BBrCdF4 [C2/m] was studied in r2SCAN+rVV10, where its F 2p PDOS per atom integrated over occupied states equals 5.6 and its occupied F 2p band centre relative to the VBM equals -4.42 eV.
Within r2SCAN, GeIn3La2Pt4 [P-4m2] is found to have a La 5d PDOS per atom integrated over occupied states of 1.9, an occupied La 5d band centre relative to E_F of -2.53 eV, a La 4f PDOS per atom integrated over occupied states of 0.2, an occupied La 4f band centre relative to E_F of -1.84 eV, a Pt 5d PDOS per atom integrated over occupied states of 9.0 and an occupied Pt 5d band centre relative to E_F of -3.30 eV.
Within r2SCAN, tungsten tetraboride [P63/mmc] is found to have a W 5d PDOS per atom integrated over occupied states of 4.9, an occupied W 5d band centre relative to E_F of -3.75 eV, a B 2p PDOS per atom integrated over occupied states of 2.4 and an occupied B 2p band centre relative to E_F of -6.11 eV.
C21H15NO8 [P1] was studied in r2SCAN+rVV10, where its N 2p PDOS per atom integrated over occupied states equals 3.5 and its occupied N 2p band centre relative to the VBM equals -6.68 eV.